r2SCAN predicts that the As_Zn defect in pyrite-type O2Zn (site fraction 1/16) has a net μ_spin per cell of 1 Bohr magnetons and a maximum site-projected spin moment of 0.058 Bohr magnetons. PBEsol predicts that hexagonal B2La (P6/mmm, No. 191) has a C33 of 280.5 GPa, a C44 of 124.8 GPa, a Poisson's ratio (Voigt–Reuss–Hill average) of 0.250, a longitudinal acoustic velocity (polycrystalline average) of 5.970 km/s, a S-wave velocity of the polycrystalline material of 3.447 km/s and a θD^el of 480.6 K. AM05 gives Ga substituting for Ge in Hf3GeO8 (I-42m) (1 in 4) (remark: doubtful: it includes the strain energy of another functional's geometry) a substitution energy E_sub of 1.6 eV. r2SCAN predicts that RhPtGe2 (Pmn21) has a formation enthalpy of -0.6 eV/atom. SCAN+rVV10 gives the In_Si defect in rhombohedral BiSe3Si (R-3, No. 148) (site fraction 1/6) (remark: doubtful: it includes the strain energy of another functional's geometry) a substitution energy E_sub of 0.8 eV. r2SCANh predicts that the Y_Mg defect in cubic CMg2 (Fm-3m, No. 225) (site fraction 1/32) has a calculated energy separation between the highest filled and lowest empty states of 0.000 eV. r2SCAN predicts that trigonal AlO3Si (P-31m, No. 162) has a C33 of 264.2 GPa, a C44 of 64.02 GPa, a Poisson's ratio (Voigt–Reuss–Hill average) of 0.258, a longitudinal acoustic velocity (polycrystalline average) of 9.701 km/s, a S-wave velocity of the polycrystalline material of 5.541 km/s and a θD^el of 831.2 K. r2SCAN gives the neutral Co_Hf defect (6-fold site) in orthorhombic Co4Hf3Si4 (Immm, No. 71) (33-atom cell, μi = μi(pure element)) (remark: doubtful: it includes the strain energy of another functional's geometry) a formation energy E_f of 3.1 eV.